First-principles data

Calculations on HfNF in F-43m with DFT (PBEsol) (remark: without LO-TO splitting) yield an ω_max(Γ) of 544 cm-1.